Calculated properties

formula, case, method, remark, valence band maximum with respect to the top-surface vacuum level [eV], conduction band minimum relative to the top vacuum level [eV]
3-layer stack of H-MoTe2 in AbA BcB CbC stacking, "registry given bottom first, anions in caps", rev-vdW-DF2, not checked against measurements, -5.013, -4.146
a 5-layer stack of MoS2 in AbA BcB AbA CaC AbA stacking, "sites lettered from the bottom, anions in capitals", LDA, not checked against measurements, -5.396, -4.612